Calculated properties

Calculations on GaAl4P4As in R3m with PET-OMat-S (machine-learned potential) yield an incompressibility of 77 GPa.
With DFT-PBEsol, we obtain for V3Si5Ge in C2 an incompressibility of 181 GPa.
Calculations on NaCuZnSnSe4 in I-4 with PET-MAD-S 1.6 (machine-learned potential) yield an incompressibility of 46 GPa.
Calculations on Ba2BN2Cl in R-3m with DFT-PBEsol yield an incompressibility of 45 GPa.
With DFT-PBEsol, we obtain for Mo4WNb in Cmm2 an incompressibility of 269 GPa.
With MACE-MPA-0 (machine-learned potential), we obtain for In3AgP2Se2 in P-4m2 an incompressibility of 51 GPa.
Calculations on V3NbC4 in Pmmm with MACE-MPA-0 (machine-learned potential) yield an incompressibility of 321 GPa.
Calculations on GaAl2BAs4 in P3m1 with PET-MAD-S 1.6 (machine-learned potential) yield an incompressibility of 78 GPa.